Simulation summary

Calculations on a Ga vacancy near the interface of Al2O3 on GaN(0001) (3.4 Å into the GaN from interface 1, the Ga face, (0001), of GaN against Al2O3, at a site bonded to 4 N) with HISS (remark: one site in one model; a metastable level in HSE06; the same calculation in HSE06 missed its lab check) yield a transition level above valence band of GaN (0/-1) of 2.03 eV and a transition level above valence band of GaN (-1/-2) of 2.28 eV. Calculations on an O vacancy near the SiO2/polar-GaN interfaces (depth 0.7 Å in a-SiO2 from interface 1 with the Ga face (0001) of GaN, site with 2 Ga and 1 Si neighbours) with DFT-HSE06 (remark: one site in one model; one charge is only metastable; this method missed its lab check) yield a transition level above valence band of GaN (0/-1) of 3.36 eV, a transition level below conduction band of GaN (0/-1) of -0.15 eV, a transition level above valence band of amorphous SiO2 (0/-1) of 4.40 eV and a transition level below conduction band of amorphous SiO2 (0/-1) of 3.08 eV.